DFT results

compound, symmetry, case, experimental value, method, remark, vacuum work function [eV]
TiRh5Ga4, P4/mmm, "(110) surface, 8.3 Å film", -, r2SCAN meta-GGA, -, 4.74
UCoGe(010) surface, Pnma, slab thickness = 8.7 Å, -, BEEF-vdW, -, 4.02
Mg5Bi, P-62m, "(10-10) surface, 9.6 Å film", -, rMS-RPBEl, -, 3.36
RhGa4(001) surface, P-42_1c, slab thickness = 9.7 Å, -, HSE12, -, 4.44
SrCa2Ir(001) surface, Cmcm, slab thickness = 18.4 Å, -, r2SCAN meta-GGA, -, 2.78
SrIrZn2, R-3m, "(11-20) surface, 8.6 Å film", -, MS-B86bl, -, 3.56
Mg4ZnGa, -, "slab cut parallel to the (110) plane, approx. thickness 12 Å, Al instead of the outermost Ga", -, HSE06 hybrid DFT, -, 3.87
Rb, I4/mmm, "(001) surface, 16.0 Å film", "Rb (phase not stated): work function 2.16 eV (polycrystal, averaged literature data)", HSE06 hybrid DFT, -, 2.09
Y2IrNi(110) surface, Fm-3m, slab thickness = 4.8 Å, -, HSE06 hybrid DFT, -, 2.87
LaScP2, -, "slab cut parallel to the (11-20) plane, approximately 12 Å thick, indexed in the ordered unit cell, with Y on the outermost La sites", -, HSE06 hybrid DFT, -, 4.11
SrMgZn(11-20) surface, P-6m2, slab thickness = 4.8 Å, -, HSE06 hybrid DFT, -, 2.98
Zr4AsN2S(11-20) surface, P-6m2, slab thickness = 6.8 Å, -, vdW-DF2, -, 3.82
TaWMo2C4(11-20) surface, P3m1, slab thickness = 7.3 Å, -, DFT-LDA, -, 4.60
Co2Ga2Ge, P-3m1, "(10-10) surface, 13.7 Å film", -, HISS+SOC, "doubtful: the cells may be in different spin or electronic states, so their differences needn't come from the stated change", 4.69
Ca3Al2Si2, Immm, "(010) surface, 8.9 Å film", -, DFT (PBEsol), -, 3.33
CaMgPt2Al, -, "(100) film, about 10 Å thick, with Zn for the outermost Al", -, r2SCAN meta-GGA, -, 3.64
MgScRhPd, -, "slab cut parallel to the (110) plane, approx. thickness 11 Å, Ag instead of the outermost Mg", -, HSE06 hybrid DFT, -, 3.98
SbTeSe(100) surface, C2/m, slab thickness = 12.5 Å, -, r2SCAN meta-GGA, -, 5.47
BaRhB(100) surface, P4/nmm, slab thickness = 9.7 Å, -, HSE06 hybrid DFT, -, 2.82
Ti4AlGeN2, P-6m2, "(11-20) surface, 7.4 Å film", -, HISS, -, 3.36
Ta3WRu2, P4/mmm, "(101) surface, 12.0 Å film", -, GAM, -, 4.12
Zr2InN(11-20) surface, R-3m, slab thickness = 8.1 Å, -, HSE12s, -, 3.37
TiNb2As, I-4, "(110) surface, 14.4 Å film", -, HSE06 hybrid DFT, -, 3.43
Ti2Co6B(111) surface, Fm-3m, slab thickness = 4.2 Å, -, DFT (PBEsol), -, 5.08